{"compound": "monoclinic zirconium oxide", "system": "Cl–Y defect pair (ClO–YZr), charge 0, on the O site with 3 Zr at 2.05 to 2.16 Å, atom: Cl with 4 Zr at 2.44 to 3.28 Å, 9 O at 2.62 to 3.02 Å and 1 Y at 2.69 Å, part of the defect", "method": "r2SCAN", "QTAIM atomic charge of Cl in the ground state [e]": -0.70}
{"compound": "beta-Si3N4", "space_group": "P63/m", "system": "C on Si's site next to Ti on Si's site, charge -1, spin 1/2, about Cs symmetry, nucleus: C with 3 N at 1.34 to 1.41 Å, part of the defect, 2.92 Å from the atom with the most spin", "method": "HSE06", "¹³C hyperfine tensor eigenvalue with the smallest absolute value [MHz]": 21.4, "A(¹³C) principal value (second largest in magnitude) [MHz]": 21.4, "largest-magnitude principal value of the ¹³C hyperfine tensor [MHz]": 26.4, "core-polarization correction to the ¹³C Fermi-contact hyperfine coupling [MHz]": -0.54}
{"compound": "amorphous In-Ga mixed oxide with a molar In-to-Ga ratio of 1:2", "system": "O atom (bonded to 2 In and 1 Ga; 2.91 Å from the defect) at interstitial H (charge -1; as a hydroxyl; nearest metals Ga at 2.5 Å, Ga at 2.6 Å, In at 2.7 Å, In at 3.2 Å and Ga at 3.2 Å)", "method": "r2SCAN", "remark": "such values missed their lab check; a learned potential made the glass; metals trap two of the electrons, and in HSE06 such forms are almost never as stable as charge +1", "¹⁷O quadrupole coupling constant (C_Q) [MHz]": 5.94, "asymmetry ηQ of the quadrupole coupling tensor": 0.12}
{"compound": "SnO₂(110) (rutile, clean surface)", "system": "C atom (in C5HF6O2; bonded to H and 2 C) of reacted hexafluoroacetylacetone (enol) (split into C5HF6O2 (on Sn) and H (on O)), coverage 0.78 per nm²", "method": "HSE06 ΔSCF on r2SCAN+rVV10 geometries", "remark": "not checked against measurements; other products may be lower", "C 1s XPS chemical shift with respect to gaseous hfacH (C bonded to H and 2 C) [eV]": -0.98}
{"compound": "4H-carborundum", "system": "F–Ge defect pair (FC–GeSi), 4H polytype, charge -1, on the C site with 4 Si at 1.88 to 1.90 Å and the Si site with 4 C at 1.88 to 1.89 Å", "method": "r2SCAN", "remark": "such values missed their lab check; the frozen core may make Si's shifts 10 to 20% too large", "initial-state chemical shift of the silicon 2p binding energy for one atom 2.2 Å from the centre of the defect, referenced to the perfect lattice [eV]": 0.12, "initial-state chemical shift of the silicon 2p binding energy for one atom 2.3 Å from the centre of the defect, referenced to the perfect lattice [eV]": 0.42, "initial-state chemical shift of the silicon 2p binding energy for one atom 2.9 Å from the centre of the defect, referenced to the perfect lattice [eV]": -1.05, "initial-state chemical shift of the silicon 2p binding energy for one atom 3.3 Å from the centre of the defect, referenced to the perfect lattice [eV]": -0.41, "initial-state Si 2p core-level binding-energy shift relative to the perfect crystal (single atom 3.5 Å from the defect center, lower value of the 2 inequivalent sites at that distance) [eV]": -0.41, "initial-state ΔEB(Si 2p) w.r.t. perfect crystal (one atom at r = 3.5 Å from defect center, higher-valued of 2 site types at this r) [eV]": -0.32}
{"compound": "polar orthorhombic (Pca21) HfO2 with La on 6.25% of the cation sites and compensating vacancies on 1.56% of the O sites, with the dopants filling adjacent cation planes in turn, normal to the polar phase's b axis", "system": "stress-free, Hf30La2O63 cell", "method": "LDA", "remark": "not checked against measurements", "lattice parameter a [Å]": 5.211, "unit-cell parameter b [Å]": 5.007, "c lattice parameter [Å]": 5.038}
{"compound": "Cd-substituted wurtzite ZnS (50% cation-site substitution)", "system": "stress-free, one quasi-random Zn24Cd24S48 cell, single domain", "method": "r2SCAN+rVV10", "remark": "not checked against measurements; uncertain, as one strain is very soft", "piezoelectric tensor component d33 [pm/V]": 5.9, "piezoelectric tensor component d31 [pm/V]": -3.2, "piezoelectric tensor component d15 [pm/V]": -9.4}
{"compound": "gaseous CHF2I", "system": "name: difluoroiodomethane", "method": "G0W0@ωB97X-D3(BJ)//ωB97X-D3(BJ)", "remark": "not checked against measurements", "EB of occupied level 10 (numbered from the HOMO, degenerate levels grouped) [eV]": 21.8, "EB of occupied level 11 (numbered from the HOMO, degenerate levels grouped) [eV]": 24.2, "EB of occupied level 12 (numbered from the HOMO, degenerate levels grouped) [eV]": 38.2, "EB of occupied level 13 (numbered from the HOMO, degenerate levels grouped) [eV]": 39.9}
{"compound": "interstitial O near the orthorhombic Hf₀.₅Zr₀.₅O₂(100)/amorphous SiO₂ interface", "system": "4.4 Å into the amorphous SiO2 from interface 1, bonded to 2 Si at charge 0, bonded to 2 Si at charge -2", "method": "HSE06", "remark": "one site in one model; shallow levels aren't counted; the defect moves or rebonds away from this site; its depth differs with its charge", "lowest-energy charge state with the Fermi level at the valence-band maximum of orthorhombic Hf₀.₅Zr₀.₅O₂ [e]": 0.00, "q_stable at EF = E_CBM of orthorhombic Hf₀.₅Zr₀.₅O₂ [e]": -2}
{"compound": "carbon diffusion along the coincidence-site-lattice interface between copper (111) and nitrogen-terminated TiN(111)", "system": "matched at 4:3 surface cells, rotated by 30°, TiN strained by -2.4% and -2.4%", "method": "PBEsol", "remark": "the same calculation in r2SCAN missed its lab check; an idealized interface", "excess energy of C on a substitutional site over the most favorable C configuration there [eV]": 0.00, "relative energy of interstitial C, referenced to the most stable C state there [eV]": 0.11}
{"compound": "amorphous In-Ga oxide (In:Ga = 1:5)", "system": "O atom (neighbours Ga at 1.88 Å (which has 4 O), Ga at 1.89 Å (4 O), Ga at 1.98 Å (4 O); 2.21 Å from the defect) at an O vacancy (charge +2; the missing O was bonded to 1 In and 2 Ga; nearest metals Ga at 2.1 Å, Ga at 2.4 Å, In at 2.5 Å, Ga at 3.6 Å and Ga at 3.6 Å)", "method": "r2SCAN", "remark": "not checked against measurements; a learned potential made the glass; includes a lasting rearrangement of the glass; without the cell's charged background, about 0.2 eV higher per unit of positive charge; with the core hole its sign may differ", "O 1s binding energy shift in the initial-state approximation, relative to the O mean in the pristine film [eV]": 1.09, "defect-induced initial-state shift in the O 1s binding energy of the same atom [eV]": 2.12}
{"compound": "F-43m GaP with [Se_P] = 1.5×10²¹ cm⁻³ (6.25% of P sites)", "system": "periodic array of neutral dopants, at the undoped r2SCAN lattice, site symmetry -43m", "method": "r2SCAN", "remark": "not checked against measurements", "mean nearest-neighbour distance of selenium [Å]": 2.525, "Se off-centering distance [Å]": 0.00, "mean nearest-neighbour distance at the substitution site in the pristine host [Å]": 2.361}
{"compound": "amorphous 1:3:6 indium-gallium-zinc oxide", "system": "Zn atom (bonded to 4 O; 2.34 Å from the defect) at an O vacancy holding one H (charge -1; as H on metal; the missing O was bonded to 1 In, 1 Ga and 2 Zn; nearest metals Zn at 1.9 Å, Zn at 2.0 Å, Ga at 2.0 Å, In at 2.2 Å and Zn at 2.8 Å)", "method": "r2SCAN", "remark": "not checked against measurements; a learned potential made the glass; it may ionize in a larger cell; metals trap two of the electrons, and in HSE06 such forms are almost never as stable as charge +1; without the cell's charged background, about 0.2 eV higher per unit of positive charge; with the core hole its sign may differ", "Zn 1s binding energy shift in the initial-state approximation, relative to the Zn mean in the pristine film [eV]": 0.28, "defect-induced initial-state shift in the Zn 1s binding energy of the same atom [eV]": -0.04}
{"compound": "α-cristobalite SiO₂(101) slab with 4.9 single Si–OH groups per square nanometer of surface", "system": "reaction Ge-O-H* + ZrCl4 → Ge-O-ZrCl3* + HCl (next cycle's ligand exchange; following O-H* + GeCl4 → O-GeCl3* + HCl and then O-GeCl3* + H2O → O-GeCl2(OH)* + HCl and then O-GeCl2(OH)* + H2O → O-GeCl(OH)2* + HCl and then O-GeCl(OH)2* + H2O → O-Ge(OH)3* + HCl; the grafted Ge is bonded to one O of the surface), 1.63 nm² cell", "method": "transition-state theory on rev-vdW-DF2//r2SCAN+rVV10", "remark": "r2SCAN+rVV10 missed its lab check on barriers; a lower path may exist; the products lie above the transition state", "log10 surface reaction rate constant (s⁻¹, from the adsorbed state, 100 °C)": 1.7, "log10 surface reaction rate constant (s⁻¹, from the adsorbed state, 200 °C)": 4.0, "log10 surface reaction rate constant (s⁻¹, from the adsorbed state, 300 °C)": 5.5, "log10 surface reaction rate constant (s⁻¹, from the adsorbed state, 400 °C)": 6.6}
{"compound": "clean C54-TiSi₂(001) slab", "system": "C atom (in C3H9Si; bonded to 3 H and Si, and to Ti of the surface) of reacted SiMe3F (split into C3H9Si (on Si and Ti) and F (on Ti)), coverage 0.64 per nm²", "method": "r2SCAN+rVV10", "remark": "the thin slab distorts; the surface is metastable, as it has a lower form; other products may be lower", "shortest C–H bond [Å]": 1.09, "length of the longest carbon–hydrogen bond [Å]": 1.10, "carbon–silicon bond length [Å]": 1.90, "carbon–titanium bond distance to the surface [Å]": 2.70, "z − z(top heavy atom of the adsorbate-free surface) [Å]": 2.7}
{"compound": "hydrogen transfer from adsorbed Ta(CH₃O)₅(NH₂) to the N-terminated ε-TaN(10-11) surface to form adsorbed Ta(CH₃O)₅(NH)", "method": "harmonic transition-state theory on optB88-vdW//rev-vdW-DF2", "remark": "the same calculation in rev-vdW-DF2 missed its lab check on barriers", "log10 of the forward rate constant in s⁻¹ at 200 °C": 1.1, "log10 of the forward rate constant in s⁻¹ at 300 °C": 3.2, "log10 of the forward rate constant in s⁻¹ at 400 °C": 4.6, "300 °C reverse rate constant per site at unit coverages, log10(k/s⁻¹)": -14.4}
{"compound": "Al₇BN₈", "space_group": "Cm", "system": "P incorporated on the N sublattice (PN), an ordered alloy, on the 2a site with 1 B + 3 Al neighbours at a mean 1.83 Å", "method": "r2SCAN", "remark": "this charge state isn't settled", "distance between P and its nearest neighbor B in the -2 charge state [Å]": 1.94, "off-centre displacement of the P atom at charge -2 [Å]": 0.04}
{"compound": "IrO2", "space_group": "P42/mnm", "system": "C trapped at a vacancy of O, C next to 3 Ir and 1 O", "method": "PBEsol on rescaled r2SCAN geometries", "remark": "not checked against measurements", "Eb of interstitial C to the vacancy (no ZPE, Eb > 0 for attraction) [eV]": 4.33, "vacancy trap binding energy for the carbon interstitial (attraction positive, r2SCAN ZPVE included) [eV]": 4.35}
{"compound": "the aqueous equilibrium [Mo(H2O)6]³⁺ + C2H6O7P2²⁻ ⇌ [Mo(C2H6O7P2)(H2O)4]⁺ + 2 H2O", "system": "ligand, in any protonation state: 1-hydroxyethane-1,1-diphosphonate", "method": "r2SCAN-D4/SMD//B3LYP-D4 with 12 explicit outer waters", "remark": "the same calculation in ωB97M-V/SMD missed its lab check; the method's mean absolute error on like measurements is 2.9 log units", "log10 of the association constant at 25 °C": 9.2}
{"compound": "Ta2N", "space_group": "P-3m1", "system": "free-standing 2.45 nm thick (0001) film, 15 atomic layers, both faces Ta-terminated and cut 1.26 Å above the next N layer, 300 K, current along [11-20]", "method": "PBEsol on rescaled r2SCAN geometries", "remark": "not checked against measurements", "ballistic conductance divided by width (Gb/W) [G₀/nm]": 17.7, "specific ballistic conductance Gb/A [×10¹⁵ S/m²]": 0.564, "ballistic conductance per area normalized to the bulk value": 0.816, "conductivity relative to bulk at the same constant relaxation time": 0.653}
{"compound": "hydrolytic cleavage of the Si-O linkage of Si(CH₂CH₂CF₃)(OH)₂-OSiH₃ in neutral water (cluster model, low-k film or silane monolayer)", "system": "3 further explicit waters, in pure water, associative path", "method": "PBE0-D3(BJ)/SMD//B3LYP-D4", "remark": "this method missed its lab check; the change with temperature is unreliable", "log10 of the per-bond transition state theory rate in s⁻¹ at 80 °C in pure H2O": -3.5, "log10 of the per-bond transition state theory rate in s⁻¹ at 160 °C in pure H2O": -2.4}
{"compound": "monoclinic HfO₂(-111) hydroxylated to 2.3 bridged and 2.3 terminal OH groups/nm²", "system": "surface Hf atom (bonded to 6 O, and to F of the adsorbate; 1.6 Å below the adsorbate-free surface's top heavy atom; one of 2 alike) beside intact adsorbed TaF5, coverage 0.76 per nm²", "method": "r2SCAN on r2SCAN+rVV10 geometries", "remark": "partly dissociated, with a bond stretched by over 18%; a bond of the surface opens", "Q_Bader of Hf (ground state) [e]": 2.68, "Bader charge of Hf with the core hole (hole charge included) [e]": 2.85, "range of initial-state Hf 4f7/2 core-level shifts among like atoms (max − min) [eV]": 0.07}
{"compound": "nickel-containing Σ = 3 (112)[1-10] symmetrical tilt boundary in face-centred cubic Rh", "system": "substituting for Rh, 5.65 solute atoms per nm²", "method": "PBEsol", "remark": "the functionals differ on the solute's moment", "magnetic moment of the Ni solute [μ_B]": 0.00}
{"compound": "α-aluminium oxide", "system": "Mg–vacancy defect pair (MgAl–VO), net spin 0 μB at charge +1 and 1 μB at charge 0", "method": "HISS", "remark": "this method missed its lab check", "(1+/0) charge transition level above the VBM [eV]": 4.63, "(1+/0) charge transition level below the CBM [eV]": 4.82}